Computed values

r2SCAN+rVV10 gives wurtzite GaN with In on 16.7% of the cation sites ((0001) film at -2% biaxial strain, one quasi-random Ga40In8N48 cell, uniform polarization reversal through the layered hexagonal structure) (remark: this method missed its lab check; real films switch at far lower fields) an intrinsic coercive field from max. dE/dP along the path, forward switching of 52.2 MV/cm and an intrinsic switching field from the maximum slope of the energy path, backward of 52.2 MV/cm.
PBEsol gives Pca2₁ Hf0.5Zr0.5O2 ((011) film at 0% biaxial strain, one quasi-random Hf16Zr16O64 cell, uniform polarization reversal with the polar and spacer layers swapping roles) (remark: the same calculation in r2SCAN+rVV10 missed its lab check; real films switch at far lower fields) an intrinsic coercive field from max. dE/dP along the path, forward switching of 14.1 MV/cm and an intrinsic switching field from the maximum slope of the energy path, backward of 14.1 MV/cm.
PBEsol gives polar orthorhombic ZrO2 (space group Pca2_1) with 12.5% of the cations replaced by Y and 6.25% by W (stress-free, one quasi-random Zr26Y4W2O64 cell, uniform polarization reversal through the tetragonal structure) (remark: the same calculation in r2SCAN+rVV10 missed its lab check; the tetragonal structure is distorted; real films switch at far lower fields) an intrinsic coercive field from max. dE/dP along the path, forward switching of 9.0 MV/cm and an intrinsic switching field from the maximum slope of the energy path, backward of 9.3 MV/cm.
PBEsol gives polar orthorhombic (Pca21) Hf0.5Zr0.5O2 with Pr on 6.25% of the cation sites and compensating vacancies on 1.56% of the O sites (stress-free, one quasi-random Hf15Zr15Pr2O63 cell, uniform polarization reversal with oxygen crossing the cation planes, through Pbcm) (remark: the same calculation in r2SCAN+rVV10 missed its lab check; real films switch at far lower fields) an intrinsic coercive field from max. dE/dP along the path, forward switching of 16.8 MV/cm and an intrinsic switching field from the maximum slope of the energy path, backward of 16.3 MV/cm.